DFT results

[HSE06] monoclinic Al1 Bi1 O3 in No. 8, wavelength: 532: HSE06 refractive index at 532 nm = 2.29, double refraction at 532 nm calculated from HSE06 hybrid-functional bands = 0.186